- Ti2VPtN in P4/mmm, -1% biaxial strain in the (110) plane: DFT-PBEsol density of states within about 0.2 eV of the Fermi energy 0.677 states/eV per atom, E_strain 3.776 meV/atom, mean in-plane normal stress in the tension-positive convention -4.550 GPa
- InGaAlP₃ (indium gallium aluminum phosphide) in I4mm, #107: DFT-PBEsol density of states within about 0.2 eV of the Fermi energy 0.300 states/eV per atom